Ta8Ni3C (P422), on the lattice of Ta8Si3C | LDA | calculated bandgap 0.0 eV
tetragonal Cs2SCl4Br2 (I4/mmm, tetragonal) | HSE06 | calculated bandgap 2.7 eV
La2Ni3Si (P-6m2) | r2SCAN | calculated bandgap 0.0 eV
triclinic AgBi3Se6 (P-1, triclinic) | MACE-MPA-0 (machine-learned potential) | wavenumber of the lowest-lying optical phonon at the Brillouin zone centre (negative if imaginary) 22.44 cm⁻¹
tetragonal In2Al3P5 (I-4m2, tetragonal) | TM | enthalpy of formation -0.4 eV/atom
CGe2Si5 (Pmm2) | LDA | electronic DOS in a window of about ±0.2 eV centered on the Fermi energy 0.080 states/eV per atom
rhombohedral InAlO3 (R3m, rhombohedral), +0.5% [11-20] uniaxial strain | PBEsol (remark: without LO-TO splitting) | highest-frequency Γ mode without LO–TO splitting 648 cm⁻¹
monoclinic Mg3HfZr2N6 (C2/m, monoclinic) | r2SCAN | volume 11 Å3/atom
tetragonal Fe2Ni3Au (P4/mmm, tetragonal) | PBEsol | B_0 205 GPa
rhombohedral Ge7S3Se4 (R3m, rhombohedral) | PET-OMAD-S (machine-learned potential) | volume 21 Å3/atom
trigonal NaCaLaF6 (P3, trigonal) | vdW-DF3-opt1 | calculated bandgap 7.2 eV
In2TeSe (Cm), +1% uniaxial strain along [010] | r2SCAN+D3(BJ) | volume 30 Å3/atom
orthorhombic Ba3SiO (Imma, orthorhombic) | LDA | volume 29 Å3/atom
orthorhombic AgPt3 (Pmmm, orthorhombic) | PBEsol | enthalpy of formation 0.0 eV/atom
Hf4CN3 (I4/mmm) | r2SCAN | electronic DOS in a window of about ±0.2 eV centered on the Fermi energy 0.245 states/eV per atom
tetragonal Hf3Sc2Zn (P4/mmm, tetragonal) | r2SCAN | volume 21 Å3/atom
orthorhombic BaAgO2 (Cmcm, orthorhombic), constrained to the BaRhO2 lattice | r2SCAN | average nearest-neighbor distance ⟨d_NN⟩ 2.306 Å | mean distance d_avg of the 4 nearest atoms from the Ag site 2.170 Å
tetragonal MgSc2ZrO (P4/mmm, tetragonal) | r2SCAN | calculated bandgap 0.0 eV
rhombohedral BaSrF2 (R-3m, rhombohedral), -1.5% (0001) biaxial strain | PBEsol (remark: without LO-TO splitting) | highest-frequency Γ mode without LO–TO splitting 281 cm⁻¹
hexagonal MoVB4 (P6/mmm, hexagonal) | r2SCAN | electron-phonon resistivity at 300 K 27 μΩ·cm
orthorhombic TiMoPtAl (Pmmm, orthorhombic) | PBEsol | electron-phonon resistivity at 300 K 38 μΩ·cm
orthorhombic Cd4SSe3 (Pmn2_1, orthorhombic) | HSE06 (remark: without LO-TO splitting) | highest-frequency Γ mode without LO–TO splitting 265 cm⁻¹
cubic W (Pm-3n, cubic), +2.4% (110) biaxial strain, out-of-plane dimension fixed | EAM (force field) | strain-induced change in total energy 24.04 meV per atom | mean biaxial stress (tension positive) 10.62 GPa
Pb2Si3C4Ge (R3m), at 6 GPa | r2SCAN | wavenumber of the lowest-lying optical phonon at the Brillouin zone centre (negative if imaginary) 46.47 cm⁻¹
monoclinic Cd2HgSeTe2 (Cm, monoclinic) | WC | calculated bandgap 0.0 eV
orthorhombic NbPd2 (Cmcm, orthorhombic) | BEEF-vdW | calculated bandgap 0.0 eV
tetragonal Ta3Se2 (I4/mmm, tetragonal) | r2SCAN+rVV10 | electronic DOS in a window of about ±0.4 eV centered on the Fermi energy 0.496 states/eV per atom
trigonal Hf3SSe3Te2 (P3m1, trigonal) | rVV10 | wavenumber of the lowest-lying optical phonon at the Brillouin zone centre (negative if imaginary) 17.48 cm⁻¹
HfPdAgSn (F-43m), on the lattice of HfPdAgAl | PBEsol | electronic DOS in a window of about ±0.2 eV centered on the Fermi energy 0.324 states/eV per atom | mean Fermi speed 7.129 10⁵ m/s
orthorhombic ScInN2 (Pmn2_1, orthorhombic) | PET-MAD-S 1.6 (machine-learned potential) (remark: without LO-TO splitting) | highest-frequency Γ mode without LO–TO splitting 602 cm⁻¹
zinc-blende AlP (F-43m), -0.5% biaxial strain in the (110) plane | SevenNet-0 (machine-learned potential) | strain-induced change in total energy 0.435 meV per atom | mean biaxial stress (tension positive) -0.667 GPa
orthorhombic AgPS (Pnma, orthorhombic) | optB88-vdW | calculated bandgap 0.2 eV